Simulation summary

* clean Cu(111), inhibitor layer of thiophene (bound by thiophene → C4H3S* + ½ H2), 1.48 nm² cell: rev-vdW-DF2//r²SCAN+rVV10 (remark: r2SCAN+rVV10 missed its lab check on layers' densities and losses; the full layer is unfavourable at 200 °C and 100 Pa) reaction energy per added molecule (from 4 to 4.7 per nm²) 0.16 eV, reaction energy per added molecule (from 4.7 to 5.4 per nm²) 1.36 eV